First-principles data

## gaseous Zr(OH)2, name: dihydroxozirconium
ωB97M-V//ωB97X-D3(BJ) results
remark: not checked against measurements; a ground state's spin is unsure
first adiabatic ionization energy: 6.05 eV
electron affinity at the fixed neutral geometry: 0.56 eV
AEA: 0.65 eV

## gaseous Ge2H4, name: digermene
CCSD(T)//ωB97X-D3(BJ) results
remark: not checked against measurements
first adiabatic ionization energy: 8.00 eV
electron affinity at the fixed neutral geometry: 0.52 eV
AEA: 1.40 eV

## gaseous GeMe2(SiCl3), name: dimethyl(trichlorosilyl)germanium
ωB97M-V//ωB97X-D3(BJ) results
remark: not checked against measurements
first adiabatic ionization energy: 6.83 eV

## gaseous GaCl(NH2)2, name: diamidochlorogallium
r2SCAN-D4//ωB97X-D3(BJ) results
remark: not checked against measurements
first adiabatic ionization energy: 9.04 eV
AEA: 0.55 eV
VDE (anion): 1.83 eV

## gaseous RhCl2, name: rhodium dichloride
r2SCAN-D4//ωB97X-D3(BJ) results
remark: not checked against measurements; a ground state's spin is unsure
first adiabatic ionization energy: 9.68 eV

## gaseous FeBr(CO)4, name: bromotetracarbonyliron
B2GP-PLYP-D3(BJ)//ωB97X-D3(BJ) results
remark: not checked against measurements; a ground state's spin is unsure
first adiabatic ionization energy: 8.89 eV

## gaseous NF3, name: nitrogen trifluoride
PBE0-D3(BJ)//ωB97X-D3(BJ) results
remark: not checked against measurements
first adiabatic ionization energy: 12.21 eV
EA (adiabatic, highly elongated anion geometry): 1.33 eV
vertical detachment energy (VDE) of the highly stretched anion: 3.36 eV

## gaseous PdBr2, name: palladium dibromide
CCSD(T)//ωB97X-D3(BJ) results
remark: not checked against measurements
first adiabatic ionization energy (cation relaxes to a rearranged structure): 9.38 eV
electron affinity at the fixed neutral geometry: 2.86 eV
AEA: 4.09 eV
VDE (anion): 4.42 eV